## bismuth selenide (P2_1/m), (101) slab, outermost layer Bi2Se3, subsurface Bi2Se3
r2SCAN+rVV10 results
filled surface-state position with respect to the VB maximum: 0.18 eV
direction-averaged surface stress (tensile positive): -0.1 N/m